DFT results

Compound	Case	Method	Remark	Result
amorphous In-Ga-O with In:Ga = 1:5	O atom (bonded to 3 Ga; 3.00 Å from the defect) at interstitial H (charge +1; as a hydroxyl; nearest metals Ga at 2.4 Å, Ga at 2.5 Å, In at 2.7 Å, Ga at 2.8 Å and Ga at 3.0 Å)	DFT (r2SCAN)	such values missed their lab check; a learned potential made the glass	¹⁷O quadrupole coupling constant (C_Q) 5.37 MHz; asymmetry parameter of the nuclear quadrupole interaction 0.36
amorphous InGaZnO_x (In/Ga/Zn molar ratio 1/3/6)	O atom (bonded to 2 In and 1 Zn; to 1 In, 1 Ga and 2 Zn without the defect; 2.15 Å from the defect) at an O vacancy holding one H (charge +1; as H on metal; the missing O was bonded to 2 In, 1 Ga and 1 Zn; nearest metals In at 1.8 Å, Zn at 2.2 Å, Ga at 2.2 Å, In at 2.5 Å and Zn at 3.4 Å)	LAK on r2SCAN geometries	such values missed their lab check; a learned potential made the glass; includes a lasting rearrangement of the glass	¹⁷O quadrupole coupling constant (C_Q) 4.60 MHz